{"compound": "otherwise H-passivated Si(001)-(2×1) surface", "system": "cell's unreacted Si-H bonds (14, held in place) around the step GeH3* → GeH* + H2(g) (at the two atoms of one dimer (Ge-GeH3 and Ge-H)), in-plane cell area of 2.4 nm²", "method": "PBEsol Born charges", "remark": "not checked against measurements; rough, from few k-points", "total IR absorption intensity of these bonds' stretches in the step's initial state (E-field along the surface normal) [km/mol]": 164}
{"compound": "OH/H-terminated Ge(100)-(2×1) (one of each per dimer, all OH on the same side of the dimer row)", "system": "cell's unreacted O-H bonds (1, held in place) around the step O-H* + Hf(NEtMe)4 → O-Hf(NEtMe)3* + HNEtMe, in-plane cell area of 1.3 nm²", "method": "PBEsol Born charges", "remark": "not checked against measurements; rough, from few k-points", "total IR absorption intensity of these bonds' stretches in the step's initial state (E-field along the surface normal) [km/mol]": 13}
{"compound": "α-cristobalite SiO₂(101) with a single-silanol density of 4.9 nm⁻²", "system": "cell's unreacted O-H bonds (5, held in place) around the step O-H* + Ru(EtCp)(dmpd) → O-Ru(EtCp)* + Hdmpd (dmpd = 2,4-dimethylpentadienyl), in-plane cell area of 1.6 nm²", "method": "PBEsol Born charges", "remark": "not checked against measurements; the product may have lower forms; rough, from few k-points", "ΣI_IR of their stretches (after the step, E ∥ surface normal) [km/mol]": 22}
{"compound": "hydroxylated α-Al₂O₃(0001) (15.3 bridging OH/nm²)", "system": "cell's unreacted O-H bonds (15, held in place) around the step O-H* + HfCl4 → O-HfCl3* + HCl, in-plane cell area of 1.4 nm²", "method": "PBEsol Born charges", "remark": "not checked against measurements; rough, from few k-points", "total IR absorption intensity of these bonds' stretches in the step's initial state (E-field along the surface normal) [km/mol]": 101}
{"compound": "β-Si₃N₄(0001) with 6.0 NH₂/nm² and 6.0 NH/nm²", "system": "cell's unreacted N-H bonds (16, held in place) around the step N-H* + Hf(NMe2)4 → N-Hf(NMe2)3* + HNMe2, in-plane cell area of 1.5 nm²", "method": "PBEsol Born charges", "remark": "not checked against measurements; the product may have lower forms; rough, from few k-points", "ΣI_IR of their stretches (after the step, E ∥ surface normal) [km/mol]": 151}